Calculated properties

At the PBE0-D3(BJ)//ωB97X-D3(BJ) level, the gas-phase dissociative electron attachment e⁻ + HNEt2 → NEt2⁻ + H (parent molecule: diethylamine) (remark: not checked against measurements) shows a thermodynamic threshold energy at 0 K of 3.20 eV.
According to ωB97M-V//ωB97X-D3(BJ), the gas-phase dissociative electron attachment e⁻ + AsCl2(NEt2) → AsCl(NEt2)⁻ + Cl (remark: not checked against measurements) has a thermodynamic threshold energy at 0 K of 1.89 eV.
At the CCSD(T)//ωB97X-D3(BJ) level, dissociative ionization of gaseous NbOF into NbF + O⁺ + 2 e⁻ by electron impact (remark: not checked against measurements; a large triples correction) shows a thermodynamic threshold energy at 0 K of 21.12 eV.
At the PBE0-D3(BJ)//ωB97X-D3(BJ) level, dissociative ionization of gas-phase PdI2 by electron impact to give PdI⁺ + I + 2e⁻ (remark: not checked against measurements; includes a large, rough spin-orbit shift; a ground state's spin is unsure) shows a thermodynamic threshold energy at 0 K of 10.29 eV.
At the r²SCAN-D4//ωB97X-D3(BJ) level, the gas-phase dissociative electron attachment e⁻ + As(SiMe3)Cl2 → As(SiMe3)Cl + Cl⁻ (remark: not checked against measurements) shows a thermodynamic threshold energy at 0 K of -0.33 eV.
According to r²SCAN-D4//ωB97X-D3(BJ), dissociative electron attachment to gas-phase IrOI yielding IrO⁻ + I (remark: not checked against measurements; a ground state's spin is unsure) has a thermodynamic threshold energy at 0 K of 0.88 eV.
According to ωB97M-V//ωB97X-D3(BJ), the gas-phase dissociative electron attachment e⁻ + ZrCl3(OEt) → ZrCl3 + OEt⁻ (remark: not checked against measurements) has a thermodynamic threshold energy at 0 K of 3.39 eV.
According to PBE0-D3(BJ)//ωB97X-D3(BJ), the gas-phase dissociative electron attachment e⁻ + nOctSH → CH3CH2CH2CH2CH2CH2CH2CH2S + H⁻ (parent molecule: 1-octanethiol) (remark: not checked against measurements) has a thermodynamic threshold energy at 0 K of 2.96 eV.
At the ωB97M-V//ωB97X-D3(BJ) level, the gas-phase dissociative ionization e⁻ + NEtMe2 → CH2NMe2⁺ + CH3 + 2 e⁻ (parent molecule: ethyldimethylamine) shows a thermodynamic threshold energy at 0 K of 8.91 eV.
According to ωB97M-V//ωB97X-D3(BJ), dissociative electron attachment to gas-phase PBr3 yielding PBr2⁻ + Br (remark: not checked against measurements) has a thermodynamic threshold energy at 0 K of 0.69 eV.
According to ωB97M-V//ωB97X-D3(BJ), the gas-phase ion-pair formation e⁻ + MoCl4(PMe3) → MoCl4⁻ + PMe3⁺ + e⁻ (remark: not checked against measurements) has a thermodynamic threshold energy at 0 K of 6.30 eV.
At the CCSD(T)//ωB97X-D3(BJ) level, the reaction ClNO2(g) + e⁻ → ClNO⁺(g, loosely bound complex) + O(g) + 2e⁻ (remark: not checked against measurements) shows a thermodynamic threshold energy at 0 K of 13.37 eV.
According to PBE0-D3(BJ)//ωB97X-D3(BJ), the gas-phase ion-pair formation e⁻ + Rh(acac)(C4H6) → Rh(C4H6)⁺ + acac⁻ + e⁻ (acac: acetylacetonato, ligand: butadiene) (remark: not checked against measurements) has a thermodynamic threshold energy at 0 K of 7.80 eV.
At the B2GP-PLYP-D3(BJ)//ωB97X-D3(BJ) level, the gas-phase dissociative electron attachment e⁻ + Ru(allyl)(CO)3 → Ru(CO)3 + allyl⁻ (remark: not checked against measurements) shows a thermodynamic threshold energy at 0 K of 2.20 eV.
According to ωB97M-V//ωB97X-D3(BJ), the gas-phase dipolar dissociation e⁻ + Ir(CO)2 → Ir(CO)⁻ + CO⁺ + e⁻ (remark: not checked against measurements; unsure, as CCSD(T) disagrees; includes a large, rough spin-orbit shift) has a thermodynamic threshold energy at 0 K of 15.29 eV.
According to r²SCAN-D4//ωB97X-D3(BJ), the gas-phase dissociative electron attachment e⁻ + SeH(NCO) → SeH⁻ + NCO (remark: not checked against measurements) has a thermodynamic threshold energy at 0 K of 0.29 eV.